Calculated properties

Formula & Symmetry & System & Theory & Result \\
\hline
cubic GaN & - & carbon substituting for nitrogen, sublattice concentration 1/16 & SevenNet-l3i5+D3(BJ) (machine-learned potential) & energy of substitution 2.83 eV \\
CaSi & - & slab model of the (100) surface, approximately 11 Å thick & PBEsol & N(E) within ~0.2 eV of E$_F$ 0.543 states/eV per atom \\
SnSiO4 & P21 & (100) surface, 4.6 Å film & PBE+D3(BJ) & electron affinity χ 5.19 eV \\
orthorhombic Ta$_2$O$_5$ & Cmmm, #65 & (110)-oriented surface, slab thickness = 3.7 Å & PBE0@PBE & VBM depth below vacuum 8.35 eV \\